DFT results

Compound, Case, Theory, Remark, ¹⁷O quadrupole coupling C_Q (eQV_zz/h) [MHz]
"In-Ga-Zn oxide (amorphous, 1:2:1 metal atomic ratio)", "O atom (bonded to 2 Ga and 1 Zn; 3.48 Å from the defect) at interstitial H (charge -1; as a hydroxyl; nearest metals In at 2.7 Å, In at 2.9 Å, Ga at 3.1 Å, Ga at 3.2 Å and In at 3.2 Å)", HSE06 on r²SCAN geometries, "such values missed their lab check; a learned potential made the glass; metals trap two of the electrons, and in HSE06 such forms are almost never as stable as charge +1; includes a lasting rearrangement of the glass", 5.65
amorphous In-Ga oxide (In:Ga = 3:1), "O atom (bonded to 1 In and 2 Ga at 1.82 to 2.29 Å), defect-free, quenched sample 5", LAK on r²SCAN geometries, such values missed their lab check; a learned potential made the glass, 4.05